Simulation summary

| Crystal | Symmetry | System | Method | Cell volume per atom [Å3/atom] |
|---|---|---|---|---|
| Na₄LiI₅ | #166 | -2% equibiaxial strain in (112̄0) | HSE | 32.0 |